Computed values

Calculations on Li4ZnCdGe2S8 [Amm2] with SCAN (remark: doubtful: it includes the strain energy of another functional's geometry) yield an energy of mixing ΔE_mix (reference states: Li₂CdGeS₄ and Li₂ZnGeS₄, both in space group I4̄2m) of 5.581 meV per atom.

With r²SCAN, we obtain for Br₂Cl₄PtTl₂(101) [I4/mmm] (5.7 Å slab) an EA of 5.0 eV.

With PET-OMat-S (machine-learned potential), we obtain for NiPtRh₆ [Cmmm] a speed of sound (shear waves, polycrystal) of 3.131 km s⁻¹ and a Debye temperature from elastic constants of 431.6 K.

Calculations on the V_Zn⁰ defect in Ga₂O₄Zn [Imma] (28-atom simulation cell) with HSE06 yield a net spin magnetization integrated over the cell of 2 Bohr magnetons.